Computed values

compound & system & theory & Ga 4s contribution to the orbital occupied by the extra electron at the optimized anion geometry [%] & Br 4p contribution to the orbital occupied by the extra electron at the optimized anion geometry [%] & Cl 3p contribution to the orbital occupied by the extra electron at the optimized anion geometry [%] & Ga 4p contribution to the orbital occupied by the extra electron at the optimized anion geometry [%] & √⟨r²⟩ of the excess-electron orbital at the anion's equilibrium structure [Å] \\
\hline
gaseous GaClBr & name: bromochlorogallium & ωB97M-V//ωB97X-D3(BJ) & 39 & 28 & 17 & 13 & 2.2 \\